DFT results

With LDA, we obtain for YSc4Ru5 (P4/mmm) a computed band-gap energy of 0.00 eV.